Q: What does optB88-vdW//rev-vdW-DF2 give for H₂ adsorbed on Ir(111) with a precoverage of 7.8 CO nm⁻² (surface cell area 1.03 nm²) (remark: the same calculation in rev-vdW-DF2 missed its lab check on clean surfaces)?
A: The ΔE_ads (negative for stable adsorption) is -0.08 eV and the change in adsorption energy relative to the clean surface (positive = weaker binding) is -0.02 eV.